Simulation summary

baddeleyite (ZrO₂), C_O–C_O center, charge -1, spin 1/2, on the O site with 4 Zr at a mean 2.21 Å and the O site with 3 Zr at a mean 2.09 Å, about C1 symmetry, nucleus: O with 3 Zr at 2.06 to 2.13 Å, 4.9 Å from the atom with the most spin; r2SCAN on HSE06 geometries (remark: this charge is never the stable one); eQV_zz/h at the ¹⁷O nucleus -0.88 MHz; site spin magnetisation (Voronoi-cell integration) 0.005 electrons
alpha-Al₂O₃ (space group R-3c), Y_Al–C_Al center, charge 0, spin 1/2, about C1 symmetry, nucleus: O with 1 C at 1.39 Å and 3 Al at 1.99 to 2.20 Å, 1.39 Å from the atom with the most spin; r2SCAN on HSE06 geometries; eQV_zz/h at the ¹⁷O nucleus -9.08 MHz; site spin magnetisation (Voronoi-cell integration) 0.065 electrons
monoclinic HfO2 (space group P21/c), Nb on Hf's site next to interstitial O, charge -2, spin 1/2, about C1 symmetry, nucleus: O with 1 Nb at 2.03 Å, 3 Hf at 2.11 to 2.82 Å and 1 O at 2.31 Å, 2.03 Å from the atom with the most spin; r2SCAN on HSE06 geometries; eQV_zz/h at the ¹⁷O nucleus -2.04 MHz; site spin magnetisation (Voronoi-cell integration) 0.023 electrons